First-principles data

Within DFT (PBE), CaOsS3 in Pnma is found to have a calculated Eg of 0.00 eV. beryllium selenate in I4̄, No. 82 was studied in DFT (PBEsol), where its calculated Eg equals 4.29 eV. Cu₆GaPb in Pmm2, No. 25 (-3% uniaxial strain parallel to [100]) was studied in optB88-vdW, where its calculated Eg equals 0.00 eV. WSnS4 in Imma (+0.5% uniaxial strain along [010]) was studied in rev-vdW-DF2, where its calculated Eg equals 0.00 eV. Cd₃SeTe₂ in I4̄m2, No. 119 was studied in PBE0@PBE (remark: doubtful: the k-mesh, or the interpolation on it, may be too coarse), where its calculated Eg equals 2.00 eV. Within DFT (PBEsol), HfMoN2 in P-3m1 (+1.5% uniaxial strain along [1-100]) is found to have a calculated Eg of 0.00 eV. Within HSE06 hybrid DFT, BaSrHfTiO₆ in Pmmm, No. 47 is found to have a calculated Eg of 3.93 eV. Hf2S3Se in P3m1 was studied in HSE06@PBE, where its calculated Eg equals 1.30 eV. potassium dithioferrate in C2, No. 5 (constrained to the KFeSe₂ lattice) was studied in DFT (PBE), where its calculated Eg equals 0.52 eV. Measurements on unstrained KFeS2 (C2/c) find a band gap of 0.35 eV. CdSnBr₆ in R3, No. 146 was studied in PBE0@PBE, where its calculated Eg equals 3.59 eV. hafnium silicate in C2, No. 5 (at 4 gigapascals) was studied in r2SCAN meta-GGA, where its calculated Eg equals 5.57 eV. As measured, HfSiO4 (amorphous) at ambient pressure has a band gap of 6.0 eV. GeSiN₂O in Cm, No. 8 was studied in GW (G₀W₀@PBEsol), where its calculated Eg equals 5.82 eV.